Calculated properties

## Sc3CP (Cmcm), F substituting for C, 1 in 6
PET-MAD-S 1.6 (machine-learned potential) results
substitutional energy: -3.55 eV

## Hf3Te2 (I4/mmm), K_Hf (13-fold site), 1 in every 15 substituted
DFT-r2SCAN results
D(E) averaged from about 0.4 eV below to about 0.4 eV above EF: 0.470 states/eV per atom

## Sr2Cu3Al6 (P-62m), (10-10) surface, 20.1 Å film
DFT-r2SCAN results
WF: 2.94 eV

## Ru2Ta (I4_1/amd)
BEEF-vdW results
D(E) averaged from about 0.4 eV below to about 0.4 eV above EF: 0.950 states/eV per atom